Computed values

According to r2SCAN, a (001)-oriented surface of BaNiSn₂Ge in I4mm (a half-occupied layer of Ba termination above Ge) has an E_vac − E_F of 2.34 eV. According to r2SCAN, the (111) surface of Ti7SiN8 in Fm-3m (ending in 2 N (out of 3 N) over Ti3Si) has an E_vac − E_F of 4.82 eV. According to r2SCAN, a (100)-oriented surface of L10 VPt (Pt termination above V) has an E_vac − E_F of 4.62 eV. At the r2SCAN+rVV10 level, a (0001)-oriented surface of 1T-VS₂ (S termination above V) shows an E_vac − E_F of 5.76 eV. At the r2SCAN level, a (111)-oriented surface of L21 Ni₂HfAl (a half-occupied layer of Al termination above Ni) shows an E_vac − E_F of 4.65 eV. According to r2SCAN, a (101̄1)-oriented surface of LaAl₁₂O₁₉ in P6₃mc (Al (out of Al₂O₄) termination above O (out of AlO), O (out of AlO), 2 O (out of Al₃O₂), 2 O (out of 5 O) and 2 Al) has an E_vac − E_F of 2.62 eV. According to r2SCAN, a (110)-oriented surface of antiperovskite MgCo₃C (a half-occupied layer of Co termination above MgCoC) has an E_vac − E_F of 4.35 eV. At the r2SCAN level, a (101)-oriented surface of La₅Zn₂Sn in I4/mcm (a half-occupied layer of La termination above La and Zn) shows an E_vac − E_F of 2.54 eV. According to r2SCAN, the (110) surface of Cu2MnGaS4 in I-42m (ending in MnGaS2 over Cu2S2) has an E_vac − E_F of 5.32 eV. According to r2SCAN, a (111)-oriented surface of Mn₂VAl in Fm3̄m (a half-occupied layer of Mn termination above Al) has an E_vac − E_F of 3.85 eV. According to r2SCAN, a (111)-oriented surface of Heusler ScPd₂Al in Fm3̄m (a half-occupied layer of Pd termination above Sc) has an E_vac − E_F of 3.47 eV. According to r2SCAN, the (001) surface of NaLi3Ge2 in Pnma (ending in half a plane of Na over Ge) has an E_vac − E_F of 3.45 eV.